formula & space group & functional & result \\
\hline
Rb2MgBr4 & P21/m & r2SCAN+rVV10 & n(Rb 4p) per atom summed over filled states 6.0; centre of gravity of the occupied Rb 4p states with respect to the top of the valence band -9.08 eV; n(Br 4p) per atom summed over filled states 5.7; centre of gravity of the occupied Br 4p states with respect to the top of the valence band -1.00 eV \\
Ca$_2$CuRhO$_6$ & #14 & r²SCAN & n(Cu 3d) per atom summed over filled states 9.0; occupied Cu 3d band center relative to the Fermi level -3.40 eV; n(Rh 4d) per atom summed over filled states 6.7; occupied Rh 4d band center relative to the Fermi level -4.53 eV; n(O 2p) per atom summed over filled states 5.0; occupied O 2p band center relative to the Fermi level -2.91 eV \\
RbBa$_2$AcF$_8$ & #119 & r²SCAN & n(Rb 4p) per atom summed over filled states 6.0; centre of gravity of the occupied Rb 4p states with respect to the top of the valence band -6.21 eV; n(Ba 5p) per atom summed over filled states 5.9; centre of gravity of the occupied Ba 5p states with respect to the top of the valence band -8.11 eV; n(Ac 6d) per atom summed over filled states 0.8; centre of gravity of the occupied Ac 6d states with respect to the top of the valence band -1.30 eV \\
Y3Ag4Al2 & C2/m & r²SCAN & n(Y 4d) per atom summed over filled states 2.0; occupied Y 4d band center relative to the Fermi level -2.06 eV; n(Ag 4d) per atom summed over filled states 9.7; occupied Ag 4d band center relative to the Fermi level -5.25 eV; n(Al 3p) per atom summed over filled states 2.7; occupied Al 3p band center relative to the Fermi level -2.13 eV \\
Ag$_3$SbSe$_4$ & #121 & r2SCAN+rVV10 & n(Ag 4d) per atom summed over filled states 9.8; occupied Ag 4d band center relative to the Fermi level -3.54 eV; n(Sb 5s) per atom summed over filled states 1.5; occupied Sb 5s band center relative to the Fermi level -10.69 eV; n(Sb 5p) per atom summed over filled states 2.6; n(Se 4p) per atom summed over filled states 4.7 \\
CuPSe$_3$ & #12 & r2SCAN+rVV10 & n(Cu 3d) per atom summed over filled states 9.6; centre of gravity of the occupied Cu 3d states with respect to the top of the valence band -2.59 eV; n(P 3p) per atom summed over filled states 3.1; n(Se 4p) per atom summed over filled states 4.4; centre of gravity of the occupied Se 4p states with respect to the top of the valence band -3.09 eV \\
Ba$_6$PdPtAg$_2$ & #14 & r²SCAN & n(Ag 4d) per atom summed over filled states 9.9; occupied Ag 4d band center relative to the Fermi level -4.78 eV \\
Al$_3$Te$_3$I & #62 & r2SCAN+rVV10 & n(Al 3p) per atom summed over filled states 1.9; n(Te 5s) per atom summed over filled states 1.7; centre of gravity of the occupied Te 5s states with respect to the top of the valence band -10.81 eV; n(Te 5p) per atom summed over filled states 4.3; centre of gravity of the occupied Te 5p states with respect to the top of the valence band -2.39 eV; n(I 5p) per atom summed over filled states 5.3 \\
Rb$_3$CuHg$_2$F$_9$ & #12 & r2SCAN+U & n(F 2p) per atom summed over filled states 5.8; centre of gravity of the occupied F 2p states with respect to the top of the valence band -3.06 eV \\
TiIr3Zn2 & Cmmm & r²SCAN & n(Ti 3d) per atom summed over filled states 2.8; occupied Ti 3d band center relative to the Fermi level -2.98 eV; n(Ir 5d) per atom summed over filled states 8.2; occupied Ir 5d band center relative to the Fermi level -2.88 eV; n(Zn 3d) per atom summed over filled states 10; occupied Zn 3d band center relative to the Fermi level -7.06 eV \\
Cs$_2$Mo$_2$O$_5$(HAsO$_4$)$_2$·H$_2$O & #2 & r²SCAN & n(As 4s) per atom summed over filled states 0.5; centre of gravity of the occupied As 4s states with respect to the top of the valence band -8.44 eV; n(As 4p) per atom summed over filled states 1.2; centre of gravity of the occupied As 4p states with respect to the top of the valence band -4.46 eV; n(O 2p) per atom summed over filled states 4.9; centre of gravity of the occupied O 2p states with respect to the top of the valence band -2.00 eV \\
Y$_2$ZrGa$_9$ & #123 & r²SCAN & n(Y 4d) per atom summed over filled states 2.5; occupied Y 4d band center relative to the Fermi level -2.78 eV; n(Zr 4d) per atom summed over filled states 3.2; occupied Zr 4d band center relative to the Fermi level -2.65 eV; n(Ga 4s) per atom summed over filled states 1.1; occupied Ga 4s band center relative to the Fermi level -6.27 eV \\